DFT results

low-density a-InGaZnO4 (ρ = 4.75 g/cm³), O atom (bonded to 1 In, 1 Ga and 2 Zn; 2.98 Å from the defect) at an O vacancy holding two H (charge 0; as two H on metals; the missing O was bonded to 1 Ga and 2 Zn; nearest metals Ga at 1.8 Å, Zn at 2.0 Å, Zn at 2.8 Å, In at 2.9 Å and Ga at 3.7 Å); r2SCAN (remark: such values missed their lab check; a learned potential made the glass); quadrupole coupling C_Q of ¹⁷O: 1.38 MHz; field-gradient asymmetry η: 0.69